formula & system & theory & remark & piezoelectric constant e33 [C/m²] & piezoelectric constant e31 [C/m²] & piezoelectric constant e32 [C/m²] & piezoelectric constant e15 [C/m²] & piezoelectric constant e24 [C/m²] \\
\hline
La,Ta-codoped polar orthorhombic ZrO$_{2}$ (Pca2₁) with 6.25% La and 6.25% Ta on the cation sites & film orientation (001), biaxial strain -2%, alloy model: one Zr$_{28}$La$_{2}$Ta$_{2}$O$_{64}$ SQS, domain state: single, tensor axes: 1 = long axis, 3 = P direction from the fluorite reference & r²SCAN & not checked against measurements & -1.00 & -1.12 & -1.73 & -0.07 & 0.97 \\